Computed values

- tantalum(IV) carbide (Fm3̄m), argon trapped by the tantalum vacancy, Ar adjacent to 6 C and 12 Ta: r²SCAN closest Ar-C contact 2.44 Å, closest Ar-Ta contact 3.15 Å, off-centre distance of argon from the closest ideal tantalum site (vacated) 0.00 Å